DFT results

With DFT-r2SCAN, we obtain for the (100) facet of OsSi in Pm3̄m a work function φ of 4.63 eV. With DFT-r2SCAN, we obtain for the (101̄2) facet of Ho₅Si₃C in P6₃/mcm a work function φ of 3.38 eV. Calculations on the (001) facet of Ta₄MoC₄ in I4/m with DFT-PBEsol yield a work function φ of 3.86 eV. With DFT-r2SCAN, we obtain for the (210) facet of Mn₃Al in Fm3̄m a work function φ of 4.11 eV. With DFT-r2SCAN, we obtain for the (10-14) surface of Sc8Ti9InB36 in R-3m a work function φ of 3.93 eV. With DFT-r2SCAN, we obtain for the (0001) facet of Fe₃Al₂Si in P3̄m1 a work function φ of 4.42 eV. With DFT-r2SCAN, we obtain for the (102) facet of PbLa₂O₂ in I4/mmm a work function φ of 2.53 eV. Calculations on the (111) facet of MnFeGa₂ in I4/mmm with DFT-r2SCAN yield a work function φ of 4.30 eV. With DFT-r2SCAN, we obtain for the (11-22) surface of Zr5SnSb3 in P63/mcm a work function φ of 3.94 eV. Calculations on the (20-1) surface of Ba6Au3Sb in P21/m with DFT-r2SCAN yield a work function φ of 2.68 eV. Calculations on the (221) facet of Ta₃Al in Cmcm with DFT (LDA) yield a work function φ of 4.81 eV. With r2SCAN+rVV10, we obtain for the (100) facet of cubic perovskite BaNbO₃ in Pm3̄m a work function φ of 1.96 eV. With DFT-r2SCAN, we obtain for the (100) facet of perovskite CaNbO₃ a work function φ of 2.90 eV. With DFT (LDA), we obtain for the (0001) facet of TaTe₂ in P6₃/mmc a work function φ of 5.22 eV. Calculations on the (110) facet of PrIn₂Bi in P4/mmm with DFT-r2SCAN yield a work function φ of 3.81 eV. Calculations on the (111) facet of TiZn₂Ge in P4/mmm with DFT-r2SCAN yield a work function φ of 4.52 eV.